{"compound": "AgAs₂Br", "space_group": "P3m1", "method": "HSE06", "calculated band gap [eV]": 1.05}
{"compound": "SrC₈", "space_group": "P6/mmm", "method": "r2SCAN", "volume [Å³ per atom]": 11.6}
{"compound": "Tl₂Cu₂SnBr₆", "space_group": "C2/m", "method": "r2SCAN+rVV10", "nearest neighbours (Cu–Br) [Å]": 2.34, "nearest neighbours (Sn–Br) [Å]": 2.93, "nearest neighbours (Tl–Br) [Å]": 3.30}
{"compound": "YbMnSb₂", "space_group": "P4/nmm", "method": "r2SCAN", "calculated band gap with spin-orbit coupling [eV]": 0.00}
{"compound": "Ni2Co3Te3O16", "space_group": "Cm", "method": "r2SCAN+U shifted to the HSE06 gap", "refractive index at 589 nm (along c)": 2.35, "refractive index at 589 nm (along a)": 2.81, "refractive index at 589 nm (along b)": 3.11}
{"compound": "CsRb₂AlS₃", "space_group": "C2/m", "method": "HSE06", "calculated band gap [eV]": 3.86}
{"compound": "cubic GdNiSb", "method": "r2SCAN shifted to the HSE06 gap", "refractive index at long wavelengths": 3.92, "electronic permittivity": 15.4, "refractive index at 589 nm": 4.96, "onset of direct absorption at 1 per μm [eV]": 1.63, "calculated onset above band gap [eV]": 1.13, "onset of direct absorption at 10 per μm [eV]": 1.70}
{"compound": "NbMnFeSi", "space_group": "F4̄3m", "method": "r2SCAN with spin–orbit coupling", "valence split off energy [eV]": 0.049, "valence spin splitting [meV]": 0.00, "conduction spin splitting [meV]": 0.00}
{"compound": "Sr3Zn2O4Cl2", "space_group": "I4/mmm", "method": "r2SCAN", "energy above hull [meV/atom]": 60, "cohesive energy [eV/atom]": 4.45, "density [g/cm³]": 4.83}
{"compound": "Ba₂Pd₄InSn", "space_group": "P3̄m1", "system": "119Sn Mössbauer spectroscopy", "method": "r2SCAN", "isomer shift against CaSnO3 or SnO2 (Sn) [mm/s]": 1.66, "quadrupole splitting (Sn) [mm/s]": -1.22, "field gradient Vzz (Sn) [×10²¹ V/m²]": 14.7, "field gradient's asymmetry (Sn)": 0.00}
{"compound": "PaPuO₄", "space_group": "I4₁/amd", "method": "r2SCAN+U", "field gradient Vzz (O) [×10²¹ V/m²]": 0.86, "field gradient's asymmetry (O)": 0.75, "quadrupole coupling size (O) [MHz]": 0.529, "highest NQR line (O) [MHz]": 0.146}
{"compound": "W₄Cr", "space_group": "I4/m", "method": "r2SCAN", "interband ε2 (0.5 eV)": 32, "interband ε2 (0.75 eV)": 30, "interband ε2 (1 eV)": 25, "interband ε2 (1.25 eV)": 22, "interband ε2 (1.5 eV)": 27, "interband ε2 (2 eV)": 29}
{"compound": "BaEuMgSb₂", "space_group": "Cmc2₁", "method": "r2SCAN+rVV10", "formation energy [eV per atom]": -1.17}
{"compound": "Al₇C₃N₃", "space_group": "P6₃mc", "method": "r2SCAN", "bulk over shear modulus": 1.58, "longitudinal sound speed [km/s]": 10.4, "transverse sound speed [km/s]": 6.09, "mean sound speed [km/s]": 6.76, "Debye temperature [K]": 902, "minimum lattice thermal conductivity [W/(m K)]": 2.5}
{"compound": "Au₈Ga₃", "space_group": "Cmmm", "method": "r2SCAN", "permittivity at 633 nm (ε1)": -21, "permittivity at 633 nm (ε2)": 10}
{"compound": "La₃Ce₂ThP₆", "space_group": "C2/m", "method": "r2SCAN+rVV10", "calculated band gap [eV]": 0.00}
{"compound": "Zr2Au3Ga", "space_group": "Fmmm", "method": "r2SCAN", "states at Fermi level with spin-orbit coupling [per eV per atom]": 0.47}
{"compound": "Ca₃CuGa₃", "space_group": "C2/m", "method": "r2SCAN", "unscreened plasma energy of free electrons [eV]": 3.10, "least unscreened plasma energy over polarisations [eV]": 2.27, "lowest plasmon [eV]": 12.35, "plasmonic quality −ε1/ε2 at 633 nm": 0.46, "sunlight absorbed by an opaque piece [%]": 40, "daylight through a 10 nm film [%]": 32}
{"compound": "Ba₂Mg₅Ag₃", "space_group": "Ibam", "method": "r2SCAN", "volume [Å³ per atom]": 28.1}
{"compound": "niobium(IV) oxide", "space_group": "P2₁/c", "method": "r2SCAN", "bulk over shear modulus": 2.09, "longitudinal sound speed [km/s]": 7.01, "transverse sound speed [km/s]": 3.79, "mean sound speed [km/s]": 4.23, "Debye temperature [K]": 548, "minimum lattice thermal conductivity [W/(m K)]": 1.5, "experiment": "NbO2 (tetragonal, I41/a): longitudinal speed of sound = 7.832 km/s (296 K, Hill average from single-crystal constants, ultrasonic pulse), transverse speed of sound = 4.041 km/s (296 K, Hill average from single-crystal constants, ultrasonic pulse), Debye temperature = 594.8 K (296 K, from elastic constants, Hill average of measured single-crystal constants)"}
{"compound": "Pd₇InBi₂Sb₂", "space_group": "C2/m", "method": "r2SCAN", "resistivity times mean free path along worst axis [×10⁻¹⁶ Ω m²]": 43.1}
{"compound": "Ba₁₁Cd₆Sb₁₂", "space_group": "C2/m", "method": "r2SCAN+rVV10", "mean Bader basin volume (Ba) [Å³]": 29.6, "mean Bader basin volume (Cd) [Å³]": 26.0, "mean Bader basin volume (Sb) [Å³]": 47.1}
{"compound": "Sc₃CoNi₂", "space_group": "Cmmm", "method": "r2SCAN", "mean Bader charge (Sc) [e]": 1.47, "mean Bader charge (Co) [e]": -1.42, "mean Bader charge (Ni) [e]": -1.49}
{"compound": "Rb₂NaCu₂Br₆", "space_group": "C2/m", "method": "r2SCAN+U+rVV10", "formation energy [eV per atom]": -1.22}
{"compound": "Er₂Te₄O₁₁", "space_group": "C2/c", "method": "r2SCAN", "remark": "4f levels left out", "energy above hull [meV/atom]": 0.0, "density [g/cm³]": 6.99, "formation energy with spin-orbit coupling [eV/atom]": -2.002}
{"compound": "Sc2Pt9Ag", "space_group": "P4/mmm", "method": "r2SCAN", "states at the Fermi level per eV per atom of its element (Sc 3d)": 0.29, "states at the Fermi level per eV per atom of its element (Pt 5d)": 0.94, "states at the Fermi level per eV per atom of its element (Ag 4d)": 0.18}
{"compound": "LaCo₂Cu", "space_group": "R3̄m", "method": "r2SCAN", "plasma frequency [eV]": 3.27, "rms Fermi velocity [×10⁵ m/s]": 3.09, "resistivity times mean free path [×10⁻¹⁶ Ω m²]": 16.1, "lowest plasma frequency [eV]": 2.51, "highest plasma frequency [eV]": 3.59, "resistivity times mean free path along best axis [×10⁻¹⁶ Ω m²]": 14.5}
{"compound": "CsZnScTe₃", "space_group": "Cmcm", "method": "r2SCAN+rVV10", "nearest neighbours (Zn–Te) [Å]": 2.62, "nearest neighbours (Sc–Te) [Å]": 2.95, "nearest neighbours (Cs–Te) [Å]": 3.81}
{"compound": "Sr₂NiPt₃Ga₄", "space_group": "P4̄m2", "method": "r2SCAN", "volume [Å³ per atom]": 19.3}
{"compound": "Ti₂Ta₃Al₃", "space_group": "Pmmm", "method": "r2SCAN", "bulk modulus [GPa]": 150}
{"compound": "ZnInSb", "space_group": "Pnma", "method": "r2SCAN+rVV10", "nearest neighbours (Zn–Sb) [Å]": 2.67, "nearest neighbours (Zn–In) [Å]": 3.16}
{"compound": "Zr₂Pt₄AlSi₃", "space_group": "P4̄m2", "method": "r2SCAN", "mean Bader basin volume (Zr) [Å³]": 14.3, "mean Bader basin volume (Pt) [Å³]": 23.4, "mean Bader basin volume (Al) [Å³]": 5.2, "mean Bader basin volume (Si) [Å³]": 11.9}